Compound & Space group & System & Theory & E$_{surf}$ [J m-2] \\
\hline
Rh$_2$Sb (rhodium antimonide) & Pnma, orthorhombic & (100)-oriented surface, film thickness 8.5 Å & PBEsol & 1.44 \\